Computed values

harmonic transition-state theory on rev-vdW-DF2 run on CH2CHCH2O(ads) → CH2CHCH2(ads) + O(ads) on the Ru(0001) surface (remark: this method missed its lab check on barriers) finished: log10 of the forward rate constant in s⁻¹ (200 °C) = 7.3, log10 of the forward rate constant in s⁻¹ (300 °C) = 8.4, log10 of the forward rate constant in s⁻¹ (400 °C) = 9.2, log10 of the backward rate constant in s⁻¹ (300 °C, per site at unit coverages) = -1.2
harmonic transition-state theory on r²SCAN+rVV10//rev-vdW-DF2 run on cleavage of SiH3N(CH3)2* into N(CH3)2* and SiH3* on MnP-type RhSi(011) terminated by Si (axis convention b < a < c) (remark: the same calculation in rev-vdW-DF2 missed its lab check on barriers; it probably has a faster way to split) finished: log10 of the forward rate constant in s⁻¹ (200 °C) = 4.9, log10 of the forward rate constant in s⁻¹ (300 °C) = 6.3, log10 of the forward rate constant in s⁻¹ (400 °C) = 7.3, log10 of the backward rate constant in s⁻¹ (300 °C, per site at unit coverages) = 2.8, log10 of the reaction probability per collision from the gas (300 °C) = 0.0